Compound & System & Method & Remark & Vertical absorption energy for exciting a valence band electron to the defect at charge 0 [eV] \\
\hline
monoclinic hafnium dioxide & Mg–H defect pair (Mg$_{\mathrm{Hf}}$–H$_{\mathrm{i}}$), net spin moment: 1 μB for charge 0, 0 μB for charge -1 & DD-r2SCAN & one charge is never the lowest (negative U); the host also self-traps holes; such values missed their lab check & 2.84 \\